Calculated properties

| Crystal | Symmetry | System | observed | Theory | Remark | Result |
|---|---|---|---|---|---|---|
| CH3F | #14 | - | - | rVV10 | - | electron effective mass m* 1.07 m_e |
| C10H16N2O8Pd | #1 | at 0.5 gigapascals | - | evGW0@PBEsol | - | calculated min. direct gap 5.682 eV |
| Co4MoNbNi2 | #65 | lattice fixed to that of NbMoIr2Co4 | - | r2SCAN | - | calculated band-gap energy 0.00 eV |
| Al2In2P3Sb | #8 | - | - | HSE06 | - | formation energy -0.41 eV per atom |
| AlHfPt6 | #38 | - | - | OFR2 | doubtful: it includes the strain energy of another functional's geometry | formation energy -0.91 eV per atom |
| Ge2NbSi4Ta2 | #42 | - | - | PBEsol+DMFT | - | maximum long-time d-shell magnetic moment in the paramagnetic phase 0.041 Bohr magnetons; max. d-shell μ_inst 1.719 Bohr magnetons; ratio of the quasiparticle effective mass to the band mass 1.020 |
| C10H2F4O2Te | P-1 | - | - | LDA | doubtful: it includes the strain energy of another functional's geometry | formation energy -0.43 eV per atom |
| Hg3S2Se2Zn | #42 | - | - | PBEsol | - | average volume per atom 25.4 Å³ per atom |
| Fr2I3K | #164 | P3m1-type order, 17% pairs of dissimilar atoms | - | PBEsol | - | average volume per atom 53.2 Å³ per atom |
| BrI2PbTl | #47 | at 1.5 gigapascals | - | r2SCAN | - | maximum first-shell bond length around bromine 2.823 Å; ΔV/V_0 -7.195 % |
| Mn2O5Sr3 | #71 | - | - | PBEsol+DMFT | - | maximum long-time d-shell magnetic moment in the paramagnetic phase 4.586 Bohr magnetons; max. d-shell μ_inst 4.634 Bohr magnetons |
| BrOY | #129 | lattice fixed to that of SbOBr | - | LDA | - | harmonic mean of the directional hole effective masses 0.781 m_e |
| TaNbCo2Si4 | P-4m2 | - | - | SCAN+rVV10 | doubtful: it includes the strain energy of another functional's geometry | formation energy -0.22 eV per atom |
| Cu12Ga3Ir | #123 | - | - | SevenNet-0 (machine-learned potential) | - | incompressibility 123 GPa |
| Mg4ZnS5 | R3m | +1.5% uniaxial strain along [11-20], other dimensions held | - | AK13 | - | harmonic mean of the directional hole effective masses 0.909 m_e |
| In2Pt6SbSn | #187 | - | - | PBEsol | - | formation energy -0.31 eV per atom |
| Ge4HfTi5 | #83 | - | - | WC | - | calculated band-gap energy 0.00 eV |
| Ca2Au5Al2 | P4/mmm | - | - | r2SCAN | - | volumetric mass density 10.18 g cm⁻³; mean nearest-neighbour distance 2.719 Å; lattice parameter a 4.591 Å; lattice constant c 8.658 Å; mean first-shell distance ⟨R⟩ for the Au site 2.879 Å |
| MoO6TaTi | #163 | uniaxial strain ∥ [11-20]: -1.5% | - | PBEsol | - | maximum local spin moment 2.066 Bohr magnetons; ΔE vs. the undeformed cell 2.135 meV atom⁻¹; σ (uniaxial, tension positive) -3.891 GPa |
| Se5Te3VW3 | #156 | - | - | optB88-vdW | doubtful: it includes the strain energy of another functional's geometry | formation energy -0.23 eV per atom |
| AgSbTe2 | Amm2 | - | AgSbTe2 (Fm-3m): formation enthalpy -44.5 kJ/mol (298 K, EMF) | r2SCAN | - | formation energy 0.00 eV per atom |
| Co3FeMnNi3 | #66 | (001)-plane biaxial strain: +2%, cell clamped out of plane | - | HSE06 | - | calculated band-gap energy 0.00 eV |
| Bi2GeO5 | #36 | uniaxial strain ∥ [010]: -3.6% | - | r2SCAN | - | maximum first-shell bond length around oxygen 2.774 Å; average strain perpendicular to the loading direction 0.961 % |
| BiGaS2 | #166 | - | - | GAM | - | average volume per atom 27.0 Å³ per atom |